Calculated properties

HfMoN2 (P4/mmm)
functional: PET-OMAD-S (machine-learned potential)
elastic constant C44: 94.61 GPa
Poisson's ratio (Hill average): 0.314
longitudinal speed of sound in a polycrystal: 6.521 km/s
transverse speed of sound in a polycrystal: 3.399 km/s
elastic Debye temperature: 515.5 K

CSi3 (P-4m2, no. 115)
functional: PBEsol
volume: 14.6 Å³ per atom

InF3 (P321, no. 150)
functional: PBEsol
density: 4.036 g/cm³
mean distance to the nearest neighbour: 2.068 Å
lattice constant a: 5.845 Å
lattice constant c: 7.168 Å
shortest distance from In to another atom: 2.068 Å
observed: InF3 (hexagonal, R-3c): density 4.39 g/cm³ (298 K)

Sn3GeO4 (Cm), at 4 GPa
functional: GLLB-SC
hole mass (harmonic mean over directions): 1.041 m_e

SiO2 (Pna21, no. 33), -0.75% strain applied along the [001] axis
functional: PBE
longest distance from Si to its first shell of neighbours: 1.627 Å
mean transverse strain: 0.007 %

In6NAs5 (P3m1)
functional: MACE-MPA-0 (machine-learned potential)
bulk modulus: 58 GPa

GaInBN3 (P3m1, no. 156)
functional: rev-vdW-DF2
energy of formation: 0.40 eV per atom

Cu3Al (P4/mmm), -1.5% uniaxial strain along [001]
functional: PBE
density of states within about 0.2 eV of the Fermi level: 0.309 states/eV per atom
mean Fermi velocity: 10.20 10⁵ m/s

Co2HfSi2 (I4/mmm, no. 139), (001) plane strained biaxially by +1.2%
functional: PBEsol
density of states within about 0.2 eV of the Fermi level: 0.567 states/eV per atom
energy relative to the unstrained cell: 4.182 meV/atom
mean in-plane stress, positive in tension: 3.867 GPa

Sr2HfSnO6 (Fm-3m, no. 225), 6 GPa
functional: GW (G₀W₀@PBE)
theoretical band gap: 5.75 eV

HfNbO4 (I41/amd, no. 141)
functional: LDA
volume: 10.1 Å³ per atom

In2Te2S (R-3m, no. 166)
functional: LDA
volume: 26.8 Å³ per atom

Sc2In3AlN6 (Pm, no. 6)
functional: r2SCAN
lattice constant a: 5.520 Å
lattice constant b: 3.208 Å
lattice constant c: 7.846 Å
density: 6.518 g/cm³
mean distance to the nearest neighbour: 2.216 Å
β of the conventional cell: 90.28 °

Ni2BiGaO5 (Cmcm, no. 63)
functional: PBE+U
volume: 13.2 Å³ per atom

InGaNAs (P3m1, no. 156)
functional: PBEsol
volume: 18.8 Å³ per atom

Mg2AsI (R3m, no. 160)
functional: PBE+D3(BJ)
theoretical smallest direct gap: 0.794 eV

Ag2AlBC2 (P-6m2, no. 187), 2 GPa
functional: vdW-DF2
density of states within about 0.2 eV of the Fermi level: 0.208 states/eV per atom

Rb2Sn2O5 (P4/mmm, no. 123), +2.4% strain applied along the [100] axis
functional: PBEsol
density of states within about 0.2 eV of the Fermi level: 0.090 states/eV per atom
energy relative to the unstrained cell: 1.660 meV/atom
uniaxial stress, positive in tension: 1.809 GPa

zinc-blende ZnS (F-43m), +0.8% biaxial strain in the (001) plane
functional: LDA
remark: doubtful
mean in-plane stress, positive in tension: 0.617 GPa

In4YAl3N8 (Cm, no. 8)
functional: PET-MAD-S 1.6 (machine-learned potential)
bulk modulus: 155 GPa

Sr3Ga2CrO8 (P21, no. 4)
functional: PBE+U
volume: 13.1 Å³ per atom

W4Mo3 (Fmm2, no. 42)
functional: PBEsol
lattice constant a: 3.145 Å
lattice constant b: 4.448 Å
lattice constant c: 31.17 Å
density: 15.59 g/cm³
mean distance to the nearest neighbour: 2.721 Å
shortest distance from W to its first shell of neighbours: 2.721 Å

Pb2TeSe (Pmc21)
functional: rVV10
density: 7.681 g/cm³
mean distance to the nearest neighbour: 3.078 Å
lattice constant a: 4.539 Å
lattice constant b: 4.548 Å
lattice constant c: 13.01 Å
mean distance from the Pb site to its 3 nearest neighbours: 3.147 Å

Cr2SeO4F2 (C2/c, no. 15)
functional: PBE+U
energy of formation: -1.86 eV per atom